Computed values

r2SCAN molecular dynamics gives one impact of a neutral 75 eV Ar atom on clean Mo(110) surface (arriving at 90° to the surface plane, directed at a point 0.1 Å from the highest molybdenum atom, line of approach 0.10 Å from top Mo and 1.47 Å from Mo 2.1 Å down from the top, target at 0 K, depths beneath the host's outermost atom, negative toward the vacuum) (remark: one trajectory, not a mean) a distance from the impinging particle to its closest neighbor after 22.6 fs of simulation time of 1.76 Å, a distance from the impinging particle to its closest neighbor after 30.3 fs of simulation time of 3.12 Å, a distance from the impinging particle to its closest neighbor after 37.5 fs of simulation time of 3.47 Å, a distance from the impinging particle to its closest neighbor after 44.8 fs of simulation time of 3.90 Å and a distance from the impinging particle to its closest neighbor after 52.1 fs of simulation time of 4.36 Å.